1. Y2NiZn7 [P-4m2]: r2SCAN+rVV10 D(E) averaged from about 0.4 eV below to about 0.4 eV above EF 0.551 states/eV per atom